DFT results

Calculations on a zirconium–hydrogen defect pair (Zr_Al–H_i) in alpha-alumina (R-3c) (charge +1, spin 1/2, about C1 symmetry, nucleus: O with 3 Al at 1.85 to 1.98 Å, 1 Zr at 2.01 Å and 1 H at 2.07 Å, 2.07 Å from the atom with the most spin, mean of 2 alike) with HSE (remark: this charge is never the stable one) yield an isotropic ¹⁷O hyperfine coupling a of -7.10 MHz, an axial ¹⁷O hyperfine coupling b (A∥ = a + 2b) of -7.17 MHz, a quadrupole coupling eQVzz/h of ¹⁷O of 2.38 MHz, a field-gradient asymmetry η of 0.89, a net spin on the atom (in its Voronoi cell) of 0.037 electrons and a net s spin on the atom (in its PAW sphere) of 0.001 electrons.
With HSE, we obtain for Cl on O's site next to Ge on Zr's site in monoclinic ZrO2 (P21/c) (charge 0, spin 1/2, on the O site with 3 Zr at a mean 2.09 Å, about C1 symmetry, nucleus: O with 3 Zr at 2.11 to 2.19 Å, 2.49 Å from the atom with the most spin) (remark: this charge is never the stable one) an isotropic ¹⁷O hyperfine coupling a of -32.2 MHz, an axial ¹⁷O hyperfine coupling b (A∥ = a + 2b) of -5.88 MHz, a quadrupole coupling eQVzz/h of ¹⁷O of -0.35 MHz, a field-gradient asymmetry η of 0.65, a net spin on the atom (in its Voronoi cell) of 0.050 electrons and a net s spin on the atom (in its PAW sphere) of 0.004 electrons.
Calculations on a calcium–nitrogen defect pair (Ca_Hf–N_O) in monoclinic hafnium oxide (P21/c) (charge +1, spin 1, on the O site with 3 Hf at a mean 2.08 Å, about C1 symmetry, nucleus: O with 3 Hf at 2.07 to 2.12 Å, 2.55 Å from the atom with the most spin) with HSE yield an isotropic ¹⁷O hyperfine coupling a of -8.92 MHz, an axial ¹⁷O hyperfine coupling b (A∥ = a + 2b) of -5.15 MHz, a quadrupole coupling eQVzz/h of ¹⁷O of -1.06 MHz, a field-gradient asymmetry η of 0.14, a net spin on the atom (in its Voronoi cell) of 0.058 electrons and a net s spin on the atom (in its PAW sphere) of 0.002 electrons.
With r²SCAN on HSE06 geometries, we obtain for a titanium–oxygen defect pair (Ti_Ga–O_i) in monoclinic gallium oxide (charge 0, spin 1/2, on the Ga site with 6 O at a mean 2.00 Å, about C1 symmetry, nucleus: O with 3 Ga at 1.81 to 1.96 Å, 4.35 Å from the atom with the most spin) (remark: this charge is never the stable one; in a test radical the isotropic part was over 25% off the all-electron value) an isotropic ¹⁷O hyperfine coupling a of -19.5 MHz and an axial ¹⁷O hyperfine coupling b (A∥ = a + 2b) of -6.03 MHz.
Calculations on Si on Hf's site next to Si on Hf's site in HfSiO4 (I41/amd) (charge +2, spin 1, about C1 symmetry, nucleus: O with 1 Si at 1.70 Å and 1 Hf at 2.36 Å, with the most spin) with DD-PBE0 on HSE06 geometries yield an isotropic ¹⁷O hyperfine coupling a of -20.9 MHz, an axial ¹⁷O hyperfine coupling b (A∥ = a + 2b) of -66.1 MHz, a quadrupole coupling eQVzz/h of ¹⁷O of -15.1 MHz and a net spin on the atom (in its Voronoi cell) of 0.905 electrons.
With PBEsol on HSE06 geometries, we obtain for a nitrogen–vacancy defect pair (N_O–Va_Y) in cubic yttrium oxide (charge -3, spin 1/2, on the Y site with 6 O at a mean 2.28 Å, about C1 symmetry, nucleus: O with 4 Y at 2.22 to 2.38 Å, 2.89 Å from the atom with the most spin) an isotropic ¹⁷O hyperfine coupling a of -4.72 MHz, an axial ¹⁷O hyperfine coupling b (A∥ = a + 2b) of -4.56 MHz, a quadrupole coupling eQVzz/h of ¹⁷O of -1.05 MHz and a net spin on the atom (in its Voronoi cell) of 0.030 electrons.
With DD-PBE0 on HSE06 geometries, we obtain for a silicon–tantalum defect pair (Si_Hf–Ta_Hf) in ordered Hf0.5Zr0.5O2 (Pc) (polar orthorhombic phase, Hf and Zr in alternate (001) planes, charge 0, spin 1/2, about C1 symmetry, nucleus: O with 2 Zr at 2.08 to 2.13 Å and 1 Ta at 2.14 Å, 2.14 Å from the atom with the most spin) (remark: this charge is never the stable one) an isotropic ¹⁷O hyperfine coupling a of 1.19 MHz, an axial ¹⁷O hyperfine coupling b (A∥ = a + 2b) of -4.31 MHz, a quadrupole coupling eQVzz/h of ¹⁷O of 0.97 MHz and a net spin on the atom (in its Voronoi cell) of 0.041 electrons.
With DD-PBE0 on HSE06 geometries, we obtain for a zirconium–zirconium defect pair (Zr_Si–Zr_Si) in quartz (silica) (P3221) (charge +1, spin 1/2, about C1 symmetry, nucleus: O with 1 Si at 1.62 Å and 1 Zr at 1.93 Å, 2.47 Å from the atom with the most spin) an isotropic ¹⁷O hyperfine coupling a of -19.3 MHz, an axial ¹⁷O hyperfine coupling b (A∥ = a + 2b) of -8.45 MHz, a quadrupole coupling eQVzz/h of ¹⁷O of -2.84 MHz and a net spin on the atom (in its Voronoi cell) of 0.044 electrons.